Formula  Space group  Theory  3d orbital population per V atom (occupied states)  Centre of gravity of the occupied V 3d states with respect to the top of the valence band [eV]  2p orbital population per O atom (occupied states)  Centre of gravity of the occupied O 2p states with respect to the top of the valence band [eV]
triclinic V₅MgO₁₂  No. 1  r2SCAN+U  2.9  -4.28  4.8  -4.10